Calculated properties

ordered Hg<sub>0.4</sub>Mg<sub>0.6</sub>S<sub>0.4</sub>Te<sub>0.6</sub> (Imm2) by r²SCAN → effective mass of electrons 0.13 m0
MgCu<sub>2</sub>SiS<sub>4</sub> (I-42m) by r2SCAN+D3(BJ) → effective mass of electrons 0.31 m0
La<sub>3</sub>InS<sub>6</sub> (R3) by PBEsol → effective mass of electrons 0.97 m0
Sr<sub>2</sub>CdO<sub>2</sub>Br<sub>2</sub> (C2/m) by LDA → effective mass of electrons 0.35 m0
NiIn<sub>2</sub>S<sub>4</sub> (nickel indium sulfide) (C2/m) by BEEF-vdW (remark: doubtful) → effective mass of electrons 1.13 m0
Cd<sub>3</sub>As<sub>2</sub>O<sub>8</sub> (P-1) by r2SCAN+rVV10 → effective mass of electrons 0.31 m0
HgHfCl<sub>6</sub> (R-3) by r²SCAN → effective mass of electrons 0.75 m0
Ba<sub>3</sub>B<sub>2</sub>Sn<sub>3</sub>O<sub>12</sub> (P-62m) by LDA → effective mass of electrons 0.45 m0
ordered CdS<sub>0.5</sub>Se<sub>0.25</sub>Te<sub>0.25</sub> (I-42m) by r²SCAN → effective mass of electrons 0.12 m0
Li<sub>4</sub>AuNI<sub>2</sub> (Immm) by PBEsol+U (remark: doubtful) → effective mass of electrons 0.26 m0
LiMgTeI (R3m) by PBEsol+D3(BJ) → effective mass of electrons 0.21 m0
Rb<sub>2</sub>SnMg<sub>2</sub>Te<sub>4</sub> (C2/m) by MS1 (remark: doubtful) → effective mass of electrons 0.61 m0
Ca<sub>3</sub>BiBrCl<sub>2</sub> (P4/mmm) by PBEsol → effective mass of electrons 0.37 m0
ZrGeO4 (I-4m2) by PBEsol → effective mass of electrons 0.60 m0
ZnSiSe<sub>3</sub> (R-3) by HSE06 → effective mass of electrons 0.15 m0
La<sub>2</sub>AgAuO<sub>6</sub> (Pm) by PBEsol (remark: doubtful) → effective mass of electrons 3.01 m0
Pb<sub>2</sub>SnI<sub>6</sub> (C2/m) by r2SCAN+rVV10 → effective mass of electrons 0.36 m0
ordered CuAlSTe<sub>0.5</sub>Se<sub>0.5</sub> (P1) by r²SCAN → effective mass of electrons 0.23 m0
ZnGa2SeSTe2 (P1) by LDA → effective mass of electrons 0.13 m0
GeSi4C5 (Imm2) by PBEsol (remark: doubtful) → effective mass of electrons 0.29 m0
LiHTe (Ama2) by r2SCAN+D4 (remark: doubtful) → effective mass of electrons 0.58 m0
ZnGeTeO6 (P312) by PBEsol → effective mass of electrons 0.25 m0
Ba<sub>2</sub>SnPbO<sub>6</sub> (C2/m) by HSEsol → effective mass of electrons 0.24 m0
BaSr2Tl4O9 (R32) by HLE17 → effective mass of electrons 0.37 m0